Calculated properties

tetragonal Y2MnPt3Al4 intermetallic (space group No. 115), neutral platinum vacancy (V_{Pt}) (5-fold site), 30-atom cell, μ_i = μ_i(pure element) by MACE-MPA-0 (machine-learned potential) -> formation energy E_f 3.22 eV
orthorhombic RhCo5Ni2 intermetallic (space group No. 59), (100) surface plane, thickness t = 8.1 Å by DFT-PBEsol -> net magnetic moment μ 1.37 μB/atom
MgCdHg2Te4 (space group R3m), (11-20) surface, 4.6 Å film by HSE12 -> conduction band minimum below the vacuum level 3.20 eV
Ta4WMo, (110) film, about 9 Å thick, with Fe for the outermost W by DFT-PBEsol -> work function φ 4.53 eV
monoclinic lithium ruthenium oxide (Li3RuO4) (space group No. 13), neutral lithium vacancy (V_{Li}) (site 1 of 3), 32 atoms/cell by DFT-HSE06 -> average displacement of first-nearest-neighbor atoms away from the defect site 0.074 Å, maximum host-atom displacement 0.121 Å
trigonal titanium molybdenum silicide (TiMoSi) (space group No. 157), niobium substitutional on titanium (Nb_{Ti}), 1 in every 9 substituted by MACE-MPA-0 (machine-learned potential) -> substitution energy E_sub 0.25 eV
Ti3TaMn2 (space group P4/mmm), (110) surface, 8.4 Å film by r2SCAN+rVV10 -> D(E) averaged from about 0.2 eV below to about 0.2 eV above E_F 0.972 states/eV per atom
tetragonal hafnium nickel silicide (HfNi2Si2) (space group No. 139), lanthanum substitutional on hafnium (La_{Hf}), 1 in every 5 substituted by r2SCAN+SOC -> D(E) averaged from about 0.4 eV below to about 0.4 eV above E_F 0.556 states/eV per atom
Mg2SiO4 (space group Fd-3m), Co substituting for Mg, 1 in 16 by DFT-PBEsol -> calculated largest spacing between adjacent energy levels near the Fermi level 1.685 eV, calculated E_LUMO − E_HOMO 0.000 eV; vs measured: undoped Mg2SiO4 (forsterite, Pnma): band gap = 8.4 eV (single crystal)
trigonal K2Pb2Ge2O7 (space group No. 147), (10-10) surface plane, thickness t = 10.0 Å by DFT-PBEsol -> surface energy 0.58 J m-2
tetragonal Ag2Cu3 intermetallic (space group No. 139) by DFT (LDA) (remark: doubtful: it includes the strain energy of another functional's geometry) -> E_f 0.08 eV atom⁻¹
Rb2CaCl2I2 (space group I4/mmm), (100) surface, 10.6 Å film by HSEsol -> calculated direct band gap 4.751 eV
tetragonal Sr2Au3ZnGa4 intermetallic (space group No. 115), neutral strontium vacancy (V_{Sr}), 40 atoms/cell by DFT-r2SCAN -> D(E) averaged from about 0.4 eV below to about 0.4 eV above E_F 0.444 states/eV per atom
PtAu3 (space group Pmmm), (110) surface, 4.6 Å film by r2SCAN+SOC -> surface energy 1.13 J m-2
MgPd2Cu, (110) film, about 11 Å thick, with Mn for the outermost Cu by DFT-HSE06 -> work function φ 4.21 eV
monoclinic ordered GeSe0.75Te0.25 (space group No. 11), free-standing 2D crystal, 1L by rev-vdW-DF2 -> E_f -0.07 eV atom⁻¹
hexagonal Co3Ni intermetallic (space group No. 194) by DFT-PBEsol -> volume 10.4 Å3/atom
triclinic Zn2Si33C35 (space group No. 1), closely spaced dopants by optPBE-vdW (remark: doubtful: it includes the strain energy of another functional's geometry) -> defect–defect interaction energy (negative if attractive) -0.624 eV
beta-cristobalite-type germanium dioxide (space group No. 122) by DFT-HSE06 -> strong optical absorption onset E_onset at 10 μm⁻¹ 6.588 eV, reflectivity R(λ = 589 nm) 4.572 %, RI at 589 nm 1.544, k (589 nm) 0.000; vs measured: GeO2 (quartz, P3121): refractive index = 1.735
cubic Zn7Al intermetallic (space group No. 225), germanium substitutional on aluminum (Ge_{Al}), 1 in every 4 substituted by DFT-PBEsol -> D(E) averaged from about 0.4 eV below to about 0.4 eV above E_F 0.305 states/eV per atom
rhombohedral barium platinum oxide (Ba4PtO6) (space group No. 167), indium substitutional on platinum (In_{Pt}), 1 in every 4 substituted by DFT-HSE06 (remark: doubtful: it includes the strain energy of another functional's geometry) -> substitution energy E_sub -0.49 eV
orthorhombic ScMo2AlIn3 intermetallic (space group No. 42) by DFT-r2SCAN -> E_f -0.08 eV atom⁻¹
linzhiite (iron disilicide) by PBEsol+DMFT -> largest paramagnetic-state d-shell local moment at long times 0.173 Bohr magnetons, largest instantaneous d-shell magnetic moment 1.572 Bohr magnetons, quasiparticle mass renormalization 1.334
CdRhF6 (space group R-3) by DFT-PBEsol -> D(E) averaged from about 0.4 eV below to about 0.4 eV above E_F 0.617 states/eV per atom, spin polarisation in the vicinity of the Fermi level -59.43 %, maximum local spin moment 0.580 Bohr magnetons